{"formula": "near-interface O vacancy in a-SiO2/β-Ga2O3(-201)", "case": "2.9 Å into the β-Ga2O3 layer from interface 1, site with 4 gallium neighbours", "xc": "HSE06", "remark": "one site in one model; a metastable level; not converged with the cell's size; this method missed its lab check; includes rebonding", "vertical level above valence band of β-Ga2O3 (charge +2 to +1) [eV]": 4.49, "E(q = +1, geometry of q = +2) − E(q = +1, relaxed geometry) [eV]": 1.01, "vertical level above valence band of β-Ga2O3 (charge +1 to +2) [eV]": 1.47, "E(q = +2, geometry of q = +1) − E(q = +2, relaxed geometry) [eV]": 2.01, "1D configuration coordinate offset ΔQ, charge states +2/+1 [amu^½ Å]": 10.4}